Simulation summary

1. clean α-Al2O3(0001) surface, surface Al atom (bonded to 3 O, and to N of the adsorbate; 0.3 Å above the adsorbate-free surface's top heavy atom) beside intact adsorbed pyridine, adsorbed at an areal density of 0.73/nm²: r2SCAN ΔSCF on r2SCAN+rVV10 geometries Al 2p3/2 CLS relative to the substrate component -0.53 eV, Al 2p3/2 BE shift from the substrate line (initial-state part only) -0.82 eV, relaxation contribution to the Al 2p3/2 chemical shift with respect to the substrate peak 0.29 eV